Calculated properties

La6Gd2O11 (space group P63/mmc, no. 194) / r2SCAN / largest local moment 6.90 Bohr magnetons / saturation magnetic polarisation Js 0.00 T / energy of the lowest non-ferromagnetic order relative to the ferromagnetic state -36 meV per magnetic atom
Li12AgTi5Si6O29 (space group Cmm2, no. 35) / r2SCAN (remark: the magnetic order is undecided) / largest local moment 0.46 Bohr magnetons / saturation magnetic polarisation Js 0.02 T / energy of the lowest non-ferromagnetic order relative to the ferromagnetic state -1 meV per magnetic atom
Mn2ZnAl (space group Fm-3m, no. 225) / r2SCAN / largest local moment 3.53 Bohr magnetons / saturation magnetic polarisation Js 1.43 T / magnitude of the spin polarisation of the Fermi-level density of states 39 % / energy of the lowest non-ferromagnetic order relative to the ferromagnetic state 11.8 meV per magnetic atom
CeFe3CoGe (space group P3m1) / r2SCAN+rVV10 / largest local moment 2.68 Bohr magnetons / saturation magnetic polarisation Js 0.00 T / magnitude of the spin polarisation of the Fermi-level density of states 0.00 %
Ta2MoN5 (space group Cmcm, no. 63) / r2SCAN (remark: the magnetic order is undecided) / largest local moment 0.41 Bohr magnetons / saturation magnetic polarisation Js 0.00 T / magnitude of the spin polarisation of the Fermi-level density of states 0.00 % / energy of the lowest non-ferromagnetic order relative to the ferromagnetic state -3 meV per magnetic atom
Rb2LuIrO6 (space group Fm-3m, no. 225) / r2SCAN / largest local moment 0.64 Bohr magnetons / saturation magnetic polarisation Js 0.00 T / magnitude of the spin polarisation of the Fermi-level density of states 0.00 % / energy of the lowest non-ferromagnetic order relative to the ferromagnetic state -38 meV per magnetic atom
NiRuCl6 (space group C2) / r2SCAN+U+rVV10 / largest local moment 1.64 Bohr magnetons / saturation magnetic polarisation Js 0.00 T / magnitude of the spin polarisation of the Fermi-level density of states 100 % / energy of the lowest non-ferromagnetic order relative to the ferromagnetic state -19 meV per magnetic atom
CuInO(AsO4) (space group P-1, no. 2) / r2SCAN+rVV10 / largest local moment 0.69 Bohr magnetons / saturation magnetic polarisation Js 0.00 T / energy of the lowest non-ferromagnetic order relative to the ferromagnetic state -2 meV per magnetic atom
LiYV2O6 (space group P42/nmc) / r2SCAN (remark: the magnetic order is undecided) / largest local moment 0.83 Bohr magnetons / saturation magnetic polarisation Js 0.23 T / magnitude of the spin polarisation of the Fermi-level density of states 100 % / energy of the lowest non-ferromagnetic order relative to the ferromagnetic state 3.3 meV per magnetic atom
Zr2Nb4Mn12Ga9C9 (space group C2/m) / PBEsol (remark: the magnetic order is undecided) / largest local moment 0.61 Bohr magnetons / saturation magnetic polarisation Js 0.00 T / magnitude of the spin polarisation of the Fermi-level density of states 0.00 % / energy of the lowest non-ferromagnetic order relative to the ferromagnetic state -2 meV per magnetic atom
Sr7Ni2Pd15 (space group P-3m1, no. 164) / PBEsol (remark: the magnetic order is undecided) / largest local moment 0.53 Bohr magnetons / saturation magnetic polarisation Js 0.00 T / magnitude of the spin polarisation of the Fermi-level density of states 0.00 % / energy of the lowest non-ferromagnetic order relative to the ferromagnetic state -1 meV per magnetic atom
Pt3AgO (space group P21/c, no. 14) / r2SCAN (remark: the magnetic order is undecided) / largest local moment 0.36 Bohr magnetons / saturation magnetic polarisation Js 0.09 T / magnitude of the spin polarisation of the Fermi-level density of states 2 % / energy of the lowest non-ferromagnetic order relative to the ferromagnetic state 0.0 meV per magnetic atom
FeBSe3 (space group C2/m, no. 12) / r2SCAN+rVV10 / largest local moment 3.38 Bohr magnetons / saturation magnetic polarisation Js 0.00 T / magnitude of the spin polarisation of the Fermi-level density of states 0.00 % / energy of the lowest non-ferromagnetic order relative to the ferromagnetic state -82 meV per magnetic atom
LaMn3AlN4 (space group P-4) / r2SCAN / largest local moment 3.54 Bohr magnetons / saturation magnetic polarisation Js 0.00 T / energy of the lowest non-ferromagnetic order relative to the ferromagnetic state -343 meV per magnetic atom
Sr2RuIO6 (space group P-1, no. 2) / r2SCAN (remark: the magnetic order is undecided) / largest local moment 1.41 Bohr magnetons / saturation magnetic polarisation Js 0.00 T / magnitude of the spin polarisation of the Fermi-level density of states 0.00 % / energy of the lowest non-ferromagnetic order relative to the ferromagnetic state -72 meV per magnetic atom
SrMo2O5 (space group Pmmm, no. 47) / r2SCAN / largest local moment 0.71 Bohr magnetons / saturation magnetic polarisation Js 0.00 T / magnitude of the spin polarisation of the Fermi-level density of states 0.00 % / energy of the lowest non-ferromagnetic order relative to the ferromagnetic state -43 meV per magnetic atom